Computed values

r²SCAN run on TiV6Cr2 in No. 12 finished: formation energy from the elements = 0.0 eV atom⁻¹